Calculated properties

compound & space group & theory & result \\
\hline
LaRhZn11 & C2/m & r2SCAN meta-GGA & density of states at the Fermi level 0.31 per eV per atom \\
C$_{7}$H$_{7}$BrOS & P2$_{1}$2$_{1}$2$_{1}$ & r2SCAN+rVV10 & E$_{f}$ -0.09 eV per atom \\
BaPt2In3 & C2/m & r2SCAN meta-GGA & DOS(E$_{F}$) (with SOC) 0.40 per eV per atom \\
AgYOS & R-3m & r2SCAN meta-GGA & E$_{f}$ -2.18 eV per atom \\
Pd$_{9}$TiSc$_{2}$ & P4/mmm & r2SCAN meta-GGA & interband contribution to ε$_{2}$ at 3 eV 24; interband contribution to ε$_{2}$ at 5 eV 6.8 \\
V2Pt9In & P4/mmm & r2SCAN meta-GGA & vanadium 3d density of states at the Fermi energy per eV per vanadium atom 0.66; platinum 5d density of states at the Fermi energy per eV per platinum atom 0.59; indium 5s density of states at the Fermi energy per eV per indium atom 0.017; indium 5p density of states at the Fermi energy per eV per indium atom 0.070 \\
In$_{4}$PdLa$_{5}$ & P4/mmm & r2SCAN meta-GGA & shortest La–Pd bond length 3.17 angstrom; shortest La–In bond length 3.44 angstrom \\
AmRbTe$_{4}$ & P4/nbm & r2SCAN+rVV10 & transport spin polarization -18 % \\